Calculated properties

rev-vdW-DF2 gives the reaction Al(CH3CH(CH2)CH3)I2* → Al(CH3CH(CH2)CH3)I* + I* on Al-terminated Al3Ta(110) a length of the breaking Al-I bond in the transition state of 4.45 Å, an imaginary frequency of the transition state (magnitude, rigid slab) of 13 1/cm, a net Bader charge on the adsorbate in the activated complex of -0.96 e and a ΔE_ZPE‡ for the forward reaction of -0.01 eV. rev-vdW-DF2 gives the surface reaction Al(C₂H₅)I₂* → Al(C₂H₅)I* + I* on the Al-terminated γ-TiAl(110) surface a length of the breaking Al-I bond in the transition state of 3.19 Å, an imaginary frequency of the transition state (magnitude, rigid slab) of 17 1/cm, a net Bader charge on the adsorbate in the activated complex of -1.05 e and a ΔE_ZPE‡ for the forward reaction of 0.00 eV. rev-vdW-DF2 predicts that the cleavage of one Al–I bond of Al(acac)I2* to yield Al(acac)I* and I* on the Al/Co-terminated (110) surface of CoAl (acac: acetylacetonate) (remark: the barrier may be far too high, as the path may not begin at the reactant's lowest pose) has a length of the breaking Al-I bond in the transition state of 3.44 Å, an imaginary frequency of the transition state (magnitude, rigid slab) of 47 1/cm, a net Bader charge on the adsorbate in the activated complex of -0.89 e and a ΔE_ZPE‡ for the forward reaction of -0.07 eV. rev-vdW-DF2 gives the reaction AlBrI3* → AlBrI2* + I* on Al/Sc-terminated Al3Sc(111) a length of the breaking Al-I bond in the transition state of 2.75 Å, an imaginary frequency of the transition state (magnitude, rigid slab) of 58 1/cm, a net Bader charge on the adsorbate in the activated complex of -0.84 e and a ΔE_ZPE‡ for the forward reaction of -0.01 eV. rev-vdW-DF2 predicts that the reaction Al(iPr-amd)I* → Al(iPr-amd)* + I* on Al-terminated θ-CuAl2(001) (iPr-amd: N,N'-diisopropylacetamidinate) has a length of the breaking Al-I bond in the transition state of 3.90 Å, an imaginary frequency of the transition state (magnitude, rigid slab) of 26 1/cm, a net Bader charge on the adsorbate in the activated complex of -1.98 e and a ΔE_ZPE‡ for the forward reaction of -0.02 eV. rev-vdW-DF2 predicts that the reaction AlFI* → AlF* + I* on Al-terminated Al3Ti(110) has a length of the breaking Al-I bond in the transition state of 3.32 Å, an imaginary frequency of the transition state (magnitude, rigid slab) of 17 1/cm, a net Bader charge on the adsorbate in the activated complex of -0.80 e and a ΔE_ZPE‡ for the forward reaction of -0.01 eV. rev-vdW-DF2 gives the surface reaction AlClI₃_ads → AlClI₂_ads + I_ads on NiAl(110), Al/Ni termination (remark: the saddle has no imaginary mode on a rigid slab) a length of the breaking Al-I bond in the transition state of 3.29 Å, a net Bader charge on the adsorbate in the activated complex of -0.47 e and a ΔE_ZPE‡ for the forward reaction of 0.00 eV.